ordered InP0.4Sb0.6 in No. 71 was studied in PBEsol, where its lowest optical phonon frequency at Γ (imaginary shown as negative) equals 19.27 cm⁻¹.
InGa4AlSb6 in P2 was studied in evGW0@r²SCAN, where its calculated widest band gap in the vicinity of the Fermi level equals 1.008 eV and its calculated gap between the highest occupied and lowest unoccupied levels equals 1.008 eV.
Within PBEsol, the neutral Va(Sc) defect in Sc2HfIr9 in No. 123 (periodic cell with 24 atoms) is found to have a N(E) within ~0.4 eV of E_F of 0.880 states/eV per atom.
Within WC, Li2TlI3 in No. 115 is found to have a bulk modulus B of 17 GPa.
The C(N) defect (site 4 of 4) in Zr3Ti4N7 in No. 166 (14.3% C doping) was studied in HSE06, where its N(E) within ~0.4 eV of E_F equals 0.288 states/eV per atom.
The Mg(Si) defect in barium disilicide in No. 212 (substitution level 1/16) was studied in r²SCAN+D3(BJ), where its calculated gap between the highest occupied and lowest unoccupied levels equals 0.130 eV.
CaRh2Al2 in No. 127 was studied in BEEF-vdW, where its formation enthalpy equals -0.8 eV atom⁻¹.
Pd3In in Pm-3m was studied in HSE06, where its N(E) within ~0.4 eV of E_F equals 0.521 states/eV per atom.
Within PET-OMAD-S (machine-learned potential), ScZrGa4 in Imm2 is found to have a Voigt–Reuss–Hill shear modulus of 55.80 GPa, a Young's modulus E in the Hill approximation of 139.7 GPa, a ν_H of 0.252, a longitudinal wave velocity of the polycrystalline aggregate of 5.011 km/s, a polycrystalline transverse sound velocity of 2.887 km/s and an elastic Debye temperature θ_D of 370.0 K.
Within GW (G₀W₀@r²SCAN), the Nb(Mg) defect in calcium titanate-type magnesium aluminate (substitution level 1/10) is found to have a calculated widest band gap in the vicinity of the Fermi level of 4.799 eV and a calculated gap between the highest occupied and lowest unoccupied levels of 2.480 eV.
Within PBEsol+SOC, double perovskite La2FeCoO6 in No. 148 is found to have a largest local magnetic moment (spin contribution) of 3.577 Bohr magnetons and a maximum magnitude of the site-projected orbital moment of 0.049 Bohr magnetons.
Nb3Ru in Fm-3m was studied in HSE06, where its N(E) within ~0.4 eV of E_F equals 0.538 states/eV per atom.
Within r²SCAN+rVV10, the neutral Va(W) defect (next to 3 S and 3 Te) in ordered W0.5Mo0.5S1.25Te0.75 in No. 156 (48-atom supercell, referenced to the pure elements) is found to have a formation energy of 3.3 eV.
The neutral Va(P) defect (3-fold site) in Ca3Cu2Zn2P4 in No. 164 (periodic cell with 33 atoms) was studied in r2SCAN (remark: doubtful), where its calculated widest band gap in the vicinity of the Fermi level equals 0.402 eV.
Within LDA, the neutral H(i) defect in Zr2RuGe2 in No. 127 (periodic cell with 30 atoms) is found to have a N(E) within ~0.4 eV of E_F of 0.424 states/eV per atom.
Within PET-OMat-S (machine-learned potential), GaAl2P2As in No. 119 is found to have a bulk modulus B of 74 GPa.